First-principles data

| Compound | Method | Remark | Forward activation barrier from the adsorbed reactant [eV] |
|---|---|---|---|
| the reaction SiH3SiHSiH3* → SiH3SiH* + SiH3* on Si-terminated tetragonal MoSi2(112) | rev-vdW-DF2 | this method missed its lab check; the saddle is mainly another motion than the bond's breaking | 0.55 |
| SiH$_{3}$OC(CH$_{3}$)(CHC(CH$_{3}$)(O))* → SiH$_{2}$OC(CH$_{3}$)(CHC(CH$_{3}$)(O))* + H* on Pt(111) | RPBE//rev-vdW-DF2 | a lower, chelated state may have been missed; it probably has a faster way to split; the saddle is mainly another motion than the bond's breaking; the reactant is unbound in this method, so this means little | 0.05 |